{"formula": "YFe4Sn6", "case": "(001) film, about 9 Å thick (on the ordered crystal's own axes), with Si for the outermost Sn", "xc": "DFT-PBEsol", "N(E) within ~0.2 eV of E_F [states/eV per atom]": 0.916, "spin polarisation near the Fermi level [%]": -29.22, "largest local spin magnetic moment μ_spin [μ_B]": 1.586}
{"formula": "Pb4SnSSe4", "sg": "C2/m", "xc": "DFT-r2SCAN", "average volume per atom [Å3/atom]": 28}